[DFT (r2SCAN)] MgTi4N5 [I4/m], (310) surface: work function = 2.7 eV
[DFT (r2SCAN)] TlMo3Se3 [#176], (10-10)-oriented surface: work function = 3.8 eV
[DFT-PBEsol] ZrAu3 [Pmmn], (021) surface: work function = 4.6 eV
[DFT-PBEsol] Zr2Au3 [#129], (1 1 0)-oriented surface: work function = 4.3 eV
[DFT (r2SCAN)] NbMo4Si3 [#140], (1 0 1)-oriented surface: work function = 4.3 eV
[r2SCAN+rVV10] Ti2Ga2Al [P4/m], (310) surface: work function = 4.2 eV
[DFT (r2SCAN)] BaPt2Al5 [#71], (1 0 0)-oriented surface: work function = 3.8 eV
[DFT (r2SCAN)] BaRhSn [#129], (0 0 1)-oriented surface: work function = 1.7 eV
[r2SCAN+rVV10] La5Ge3N [P63/mcm], (11-22) surface: work function = 2.9 eV
[DFT (r2SCAN)] La2Pd3Au4 [#63], (0 0 1)-oriented surface: work function = 4.2 eV
[RPBE] AgSnSe2 [R-3m], (10-14) surface: work function = 4.5 eV
[DFT (r2SCAN)] YAu4Zn6 [P-6m2], (11-20) surface: work function = 4.3 eV
[DFT-PBEsol] Ti2AsTe2 [#166], (0001)-oriented surface: work function = 5.0 eV
[DFT (r2SCAN)] Ta3W2 [#139], (0 0 1)-oriented surface: work function = 4.0 eV
[DFT (r2SCAN)] SrAcAl [P63/mmc], (10-12) surface: work function = 2.9 eV
[DFT (r2SCAN)] Ti5GaSb2 [#140], (4 1 1)-oriented surface: work function = 3.9 eV
[r2SCAN+rVV10] PaMnSi2 [#62], (1 0 1)-oriented surface: work function = 3.8 eV
[DFT (r2SCAN)] Mg5Zn6 [#65], (1 1 1)-oriented surface: work function = 3.8 eV
[DFT (r2SCAN)] Ta2NbPt3 [#51], (1 0 2)-oriented surface: work function = 4.7 eV
[DFT (r2SCAN)] arsenopyrite-type rhodium diantimonide, (0 1 0)-oriented surface: work function = 4.7 eV
[DFT (r2SCAN)] L12 scandium trialuminide, (1 1 0)-oriented surface: work function = 4.0 eV
[DFT (r2SCAN)] YTl2 [Cmmm], (131) surface: work function = 3.8 eV
[DFT (r2SCAN)] K3Au5Pb [#74], (0 0 1)-oriented surface: work function = 3.1 eV
[DFT (r2SCAN)] Zr5RuSb3 [P63/mcm], (10-10) surface: work function = 4.3 eV